Simulation summary

amorphous SiO2 with 4.1 OH/nm², reaction O-[C3H9Si]* + AlCl3 → O-AlCl2* + [C3H9Si]Cl at a full inhibitor layer of (dimethylamino)trimethylsilane (bound by SiMe3(NMe2) + H* → SiC3H9* + C2H7N; 2.8 per nm²), 1.45 nm² supercell by r2SCAN+rVV10 (remark: not checked against measurements; one patch of a glass that a learned potential made; the slab has a lower form) -> TS energy relative to separated reactants 0.24 eV, barrier height measured from the adsorbed state 1.08 eV, energy change of reaction from isolated reactants to adsorbed products -0.45 eV, overall reaction energy, separated reactants to separated products -0.12 eV
a-InGaZnO4 at a low density of 5.24 g/cm³, In atom (neighbours O at 2.08, 2.12, 2.12, 2.16 and 2.28 Å; nearest metal In at 3.15 Å; 4.24 Å from the defect) at an O vacancy (charge +1; the missing O was bonded to 2 Ga and 1 Zn; nearest metals Ga at 1.8 Å, Ga at 1.8 Å, Zn at 2.2 Å, Ga at 3.2 Å and In at 3.4 Å) by LAK on r2SCAN geometries (remark: a learned potential made the glass; this form is never the stable one in HSE06) -> s-orbital spin population in the atom's PAW sphere 0.003 electrons, p component of the local spin magnetization in the PAW sphere 0.003 electrons, atomic d spin population ρ_d within the PAW radius 0.001 electrons
CH3C(CH2)CH3 on Si-terminated Mo3Si(110) by detailed balance with unit sticking on rev-vdW-DF2 (remark: this method missed its lab check on binding energies) -> base-10 logarithm of the desorption rate constant in s⁻¹ at 200 °C 10.5, base-10 logarithm of the desorption rate constant in s⁻¹ at 300 °C 11.4, base-10 logarithm of the desorption rate constant in s⁻¹ at 400 °C 12.0
hafnium disilicide [No. 63], random distribution of hafnium vacancies, c = 5.9/100 per lattice site, or 18% relative to Hf sites only by DFT-PBEsol -> minimum Hf–Hf nearest-neighbor distance 3.33 angstrom, minimum interatomic distance r_min for Hf-Si pairs 2.58 angstrom, minimum Si–Si nearest-neighbor distance 2.31 angstrom
Al3Y [No. 194], jump of one matrix aluminum atom into an adjacent vacant aluminum site, migration path of 2.78 Å, initial-to-final site vector (0.14, -0.14, 0.5) in crystal coordinates by LAK + a wind-force scattering model (remark: the same calculation in r2SCAN missed its lab check; its sign is often wrong in transition metals) -> wind effective charge–resistivity product K for current along the hop direction (negative if the atom is pushed with the electrons) -207 uOhm cm
D022 vanadium trialuminide, D0_22 structure, (111) single crystal, transport along [1-10], fully diffuse surface scattering (p = 0) by r2SCAN + a Boltzmann size-effect model (remark: not checked against measurements; its bulk resistivity comes from a calculation that missed its lab check) -> thin-film resistivity at 295 K and 5 nm thickness 143 uOhm cm, thin-film resistivity at 295 K and 10 nm thickness 97.2 uOhm cm, thin-film resistivity at 295 K and 20 nm thickness 70.1 uOhm cm
hexagonal gallium nitride, (V_Ga + H_i) complex, charge 0, spin 1, about Cs symmetry, nucleus: Ga with 4 N at 1.93 to 1.95 Å, 1.93 Å from the atom with the most spin, mean of 2 alike, the lower in isotropic coupling's size of 2 such by r2SCAN on HSE06 geometries (remark: the isotropic part lacks core polarization; in a test radical the isotropic part was over 25% off the all-electron value) -> gallium-69 contact hyperfine constant -50.6 MHz, Ga-69 dipolar hyperfine constant A_dip (A∥ = A_iso + 2A_dip) 0.58 MHz
gaseous Cr(CO)4⁺, sextet, cation of: tetracarbonylchromium by ωB97M-V//ωB97X-D3(BJ) (remark: a ground state's spin is unsure) -> quartet-state electronic energy with respect to the sextet state 0.14 eV
amorphous indium-gallium oxide (1:2 In:Ga), Ga atom (bonded to 4 O; 2.19 Å from the defect) at an O vacancy (charge +2; the missing O was bonded to 1 In and 2 Ga; nearest metals Ga at 1.8 Å, Ga at 2.2 Å, In at 2.7 Å, Ga at 3.5 Å and Ga at 3.5 Å) by DFT-r2SCAN (remark: such values missed their lab check; a learned potential made the glass; includes a lasting rearrangement of the glass) -> ⁷¹Ga NMR quadrupolar coupling parameter C_Q 22.1 MHz, electric-field-gradient (EFG) asymmetry η 0.32
gas-phase reaction Co(EtCp)2 → Co(EtCp)(CH3) + cyclo[C(CH2)CHCHCHCH] by ωB97M-V//PBE0-D3(BJ) (remark: this method missed its lab check on main-group barriers; a ground state's spin is unsure; a bond opens before this saddle, over an unknown barrier; the products need a change of spin) -> enthalpy barrier at 298 K for one step 261.2 kJ/mol
Ti-doped polar orthorhombic HfO2 (Pca2₁) with Ti on 6.25% of cation sites, (111) thin film, in-plane biaxial strain -1%, one Hf30Ti2O64 quasirandom supercell, homogeneous ferroelectric switching along the Pbcm path in which O²⁻ penetrates the cation planes by DFT (LDA) (remark: not checked against measurements) -> ferroelectric switching energy barrier 142.2 meV per formula unit, ΔE between final and initial polarization states, E_final − E_initial, with dopants kept on their original sites -1.4 meV per formula unit, c-axis spontaneous polarization, half the polarization change on switching 66.4 μC/cm2
Mo(110) with a terrace Br density of 0.9 per nm², etch step *MoBr3 + *Br → MoBr4(g) (the Mo is an adatom, and takes Br from the terrace), 1.12 nm² surface cell by rev-vdW-DF2//r2SCAN+rVV10 (remark: not checked against measurements; the initial surface has a lower form) -> reaction energy to the adsorbed product in its lowest form found 0.16 eV
thermal ALD recipe for Rh on Rh(111) (Rh(Me-amd)(CO)2 pulse, purge, O2 pulse, purge), doses: 10 Pa for 2 s then 100 Pa for 10 s, with 5 s purges, Me-amd: N,N'-dimethylacetamidinate by a mean-field microkinetic model on optB88-vdW//rev-vdW-DF2 (worse than guessing on published processes) (remark: this model missed its lab check; the model has no sink for the precursor's carbon, so any that stays limits growth; no growth of Rh, with solid C favoured; that may be false, as this functional puts deposition too far uphill) -> net Rh loading per cycle at T = 100 °C 0.00 atoms/nm², net Rh loading per cycle at T = 200 °C 0.00 atoms/nm²
bare W(110) surface, reaction HfCp(NMe2)3 → Hf(C5H5)(NMe2)2* + NMe2* (HfCp(NMe2)3 = (cyclopentadienyl)tris(dimethylamido)hafnium) at a full inhibitor layer of 2,2,6,6-tetramethyl-3,5-heptanedione (enol) (bound by Hthd → C11H19O2* + ½ H2; 1.3 per nm²), in-plane cell area 1.48 nm², pressure of the gas 10 Pa by transition-state theory on r2SCAN+rVV10 (remark: not checked against measurements; from a constrained structure, not a true saddle; the final products' energy is unknown; the inhibitors move aside, over an unknown barrier; with estimated vibrations) -> log10 of the net rate per site in s⁻¹ at 150 °C, ignoring competing reactions -37.4, log10 of the net rate per site in s⁻¹ at 250 °C, ignoring competing reactions -31.6, log10 of the net rate per site in s⁻¹ at 350 °C, ignoring competing reactions -27.7
free pair of neutral boron and bismuth atoms, energy: CM frame, scattering: classical, potential: repulsive part, state: lowest found by scalar-relativistic CCSD(T) (remark: not checked against measurements) -> σ_m at 100 eV 2.94 Å², σ_m at 300 eV 1.69 Å², σ_m at 1000 eV 0.815 Å²
a free-standing (111) film of 5 cation layers cut from monoclinic (P21/c) Hf0.5Zr0.5O2, Hf and Zr in alternate planes, at +1.5% biaxial strain, bare by one-shot HSE06 on r2SCAN+rVV10 orbitals and geometries (remark: this method missed its lab check; the k-mesh can miss a band edge) -> ionisation energy I from bulk E_v (mean of top and bottom faces) 7.87 eV